Simulation summary

Q: What does r2SCAN meta-GGA give for NaInSi2O6 (space group C2/c)?
A: The V$_{zz}$(Na) is 1.46 ×10²¹ V/m², the EFG asymmetry parameter η at the Na site is 0.84, the Na quadrupolar coupling constant C$_Q$ (absolute value) is 3.67 MHz, the highest NQR transition frequency for Na is 2.04 MHz, the V$_{zz}$(In) is 2.09 ×10²¹ V/m² and the EFG asymmetry parameter η at the In site is 0.32.

Task: estimate the r2SCAN meta-GGA result for Cr2N (space group P21/c).
Answer: V$_{zz}$(Cr) 3.37 ×10²¹ V/m², EFG asymmetry parameter η at the Cr site 0.54, Cr quadrupolar coupling constant C$_Q$ (absolute value) 12.2 MHz, highest NQR transition frequency for Cr 6.41 MHz, V$_{zz}$(N) 0.92 ×10²¹ V/m² and EFG asymmetry parameter η at the N site 0.74

Task: estimate the r2SCAN meta-GGA result for MgRu$_5$Si$_4$ (space group P4/mmm).
Answer: V$_{zz}$(Mg) 0.70 ×10²¹ V/m², EFG asymmetry parameter η at the Mg site 0.00, Mg quadrupolar coupling constant C$_Q$ (absolute value) 3.38 MHz and highest NQR transition frequency for Mg 1.01 MHz

Task: estimate the r²SCAN+U result for AgMnO2 (space group Cmcm).
Answer: V$_{zz}$(Ag) -18.1 ×10²¹ V/m², EFG asymmetry parameter η at the Ag site 0.01, V$_{zz}$(Mn) 2.67 ×10²¹ V/m², EFG asymmetry parameter η at the Mn site 0.25, Mn quadrupolar coupling constant C$_Q$ (absolute value) 21.3 MHz and highest NQR transition frequency for Mn 6.31 MHz

Q: What does r2SCAN meta-GGA give for Hf$_2$Co$_3$Ga (space group P6$_3$/mmc)?
A: The V$_{zz}$(Hf) is -1.31 ×10²¹ V/m², the EFG asymmetry parameter η at the Hf site is 0.00, the Hf quadrupolar coupling constant C$_Q$ (absolute value) is 106 MHz, the highest NQR transition frequency for Hf is 22.8 MHz, the V$_{zz}$(Co) is -3.14 ×10²¹ V/m² and the EFG asymmetry parameter η at the Co site is 0.81.

Task: estimate the r²SCAN+U result for LiBaVF$_6$ (space group C2).
Answer: V$_{zz}$(Li) 0.029 ×10²¹ V/m², EFG asymmetry parameter η at the Li site 0.82, Li quadrupolar coupling constant C$_Q$ (absolute value) 0.028 MHz, highest NQR transition frequency for Li 0.016 MHz, V$_{zz}$(Ba) -8.23 ×10²¹ V/m² and EFG asymmetry parameter η at the Ba site 0.12

Q: What does r²SCAN+rVV10 give for Ba$_2$CdP$_2$ (space group Cmc2$_1$)?
A: The V$_{zz}$(Cd) is -5.86 ×10²¹ V/m² and the EFG asymmetry parameter η at the Cd site is 0.84.

Task: estimate the r²SCAN+rVV10 result for C$_{17}$H$_{17}$BrO$_5$ (space group P2$_1$).
Answer: V$_{zz}$(Br) 73.1 ×10²¹ V/m², EFG asymmetry parameter η at the Br site 0.07, Br quadrupolar coupling constant C$_Q$ (absolute value) 546 MHz and highest NQR transition frequency for Br 273 MHz

Task: estimate the r²SCAN+rVV10 result for AsTe$_2$ (space group Pnma).
Answer: V$_{zz}$(As) -7.76 ×10²¹ V/m², EFG asymmetry parameter η at the As site 0.21, As quadrupolar coupling constant C$_Q$ (absolute value) 58.4 MHz and highest NQR transition frequency for As 29.4 MHz

Q: What does r²SCAN+rVV10 give for SiBiP (space group P3m1)?
A: The V$_{zz}$(P) is -4.11 ×10²¹ V/m² and the EFG asymmetry parameter η at the P site is 0.01.

Q: What does r2SCAN meta-GGA give for Y4PdGe3 (space group Pmm2)?
A: The V$_{zz}$(Pd) is 10.7 ×10²¹ V/m², the EFG asymmetry parameter η at the Pd site is 0.49, the Pd quadrupolar coupling constant C$_Q$ (absolute value) is 171 MHz and the highest NQR transition frequency for Pd is 49.1 MHz.

Q: What does r2SCAN meta-GGA give for YMnNi$_2$ (space group R-3m)?
A: The V$_{zz}$(Ni) is 2.32 ×10²¹ V/m², the EFG asymmetry parameter η at the Ni site is 0.14, the Ni quadrupolar coupling constant C$_Q$ (absolute value) is 9.09 MHz and the highest NQR transition frequency for Ni is 4.56 MHz.

Q: What does r2SCAN meta-GGA give for L12 ZrRh$_3$ (space group Pm-3m)?
A: The V$_{zz}$(Zr) is 0.00 ×10²¹ V/m², the V$_{zz}$(Rh) is -4.51 ×10²¹ V/m² and the EFG asymmetry parameter η at the Rh site is 0.00.

Q: What does r²SCAN+rVV10 give for CsCu$_2$Cl$_3$ (space group Cmcm)?
A: The V$_{zz}$(Cs) is 5.93 ×10²¹ V/m², the EFG asymmetry parameter η at the Cs site is 0.29, the Cs quadrupolar coupling constant C$_Q$ (absolute value) is 0.492 MHz, the highest NQR transition frequency for Cs is 0.105 MHz, the V$_{zz}$(Cu) is -3.19 ×10²¹ V/m² and the EFG asymmetry parameter η at the Cu site is 0.96.

Task: estimate the r2SCAN meta-GGA result for Nb$_2$PdPt$_6$ (space group C2/m).
Answer: V$_{zz}$(Nb) -1.93 ×10²¹ V/m², EFG asymmetry parameter η at the Nb site 0.83, Nb quadrupolar coupling constant C$_Q$ (absolute value) 14.9 MHz, highest NQR transition frequency for Nb 2.34 MHz, V$_{zz}$(Pd) -7.54 ×10²¹ V/m² and EFG asymmetry parameter η at the Pd site 0.36

Q: What does r²SCAN+U give for AgCoTeO6 (space group Cc)?
A: The V$_{zz}$(Te) is 6.19 ×10²¹ V/m² and the EFG asymmetry parameter η at the Te site is 0.66.

Q: What does r²SCAN+U+rVV10 give for Rb$_2$NiCl$_7$ (space group C2/c)?
A: The V$_{zz}$(Rb) is -2.53 ×10²¹ V/m², the EFG asymmetry parameter η at the Rb site is 0.78, the Rb quadrupolar coupling constant C$_Q$ (absolute value) is 8.16 MHz, the highest NQR transition frequency for Rb is 4.47 MHz, the V$_{zz}$(Ni) is 0.81 ×10²¹ V/m² and the EFG asymmetry parameter η at the Ni site is 0.99.

Task: estimate the r²SCAN+rVV10 result for La$_6$As$_2$P$_3$Se (space group C2/m).
Answer: V$_{zz}$(As) 0.50 ×10²¹ V/m², EFG asymmetry parameter η at the As site 0.18, As quadrupolar coupling constant C$_Q$ (absolute value) 3.78 MHz, highest NQR transition frequency for As 1.90 MHz, V$_{zz}$(Se) -1.12 ×10²¹ V/m² and EFG asymmetry parameter η at the Se site 0.43

Q: What does r2SCAN meta-GGA give for Zr$_5$FeBi$_2$ (space group Pbam)?
A: The V$_{zz}$(Fe) is 7.52 ×10²¹ V/m², the EFG asymmetry parameter η at the Fe site is 0.68, the V$_{zz}$(Bi) is -9.99 ×10²¹ V/m², the EFG asymmetry parameter η at the Bi site is 0.92, the Bi quadrupolar coupling constant C$_Q$ (absolute value) is 102 MHz and the highest NQR transition frequency for Bi is 15.8 MHz.

Task: estimate the r2SCAN meta-GGA result for LiSr$_2$CuP$_2$ (space group P-6m2).
Answer: V$_{zz}$(Li) 0.42 ×10²¹ V/m², EFG asymmetry parameter η at the Li site 0.00, Li quadrupolar coupling constant C$_Q$ (absolute value) 0.407 MHz, highest NQR transition frequency for Li 0.204 MHz, V$_{zz}$(Sr) -2.43 ×10²¹ V/m² and EFG asymmetry parameter η at the Sr site 0.00

Task: estimate the r2SCAN meta-GGA result for Y$_4$Ga$_5$Si$_2$ (space group P2/m).
Answer: V$_{zz}$(Si) -1.84 ×10²¹ V/m² and EFG asymmetry parameter η at the Si site 0.41

Task: estimate the r2SCAN meta-GGA result for ZnGaAl$_2$ (space group P4/mmm).
Answer: V$_{zz}$(Zn) -1.31 ×10²¹ V/m², EFG asymmetry parameter η at the Zn site 0.00, Zn quadrupolar coupling constant C$_Q$ (absolute value) 3.86 MHz, highest NQR transition frequency for Zn 1.16 MHz, V$_{zz}$(Ga) -1.97 ×10²¹ V/m² and EFG asymmetry parameter η at the Ga site 0.00

Q: What does r2SCAN meta-GGA give for YAg2IO6 (space group R-3)?
A: The V$_{zz}$(Ag) is 7.54 ×10²¹ V/m², the EFG asymmetry parameter η at the Ag site is 0.00, the V$_{zz}$(Y) is 0.42 ×10²¹ V/m², the EFG asymmetry parameter η at the Y site is 0.00, the V$_{zz}$(I) is -0.70 ×10²¹ V/m² and the EFG asymmetry parameter η at the I site is 0.00.

Task: estimate the r²SCAN+rVV10 result for YScC (space group P21/m).
Answer: V$_{zz}$(C) 0.78 ×10²¹ V/m² and EFG asymmetry parameter η at the C site 0.02